Calculated properties

[PET-OMat-S (machine-learned potential)] cubic Al₄PN₃ (P4̄3m, no. 215): V/N = 12.9 Å^3/atom
[PBE+D3(BJ)] rhombohedral tungsten disulfide, 2D form, 1 layer thick: cleaving energy = 0.55 J/m²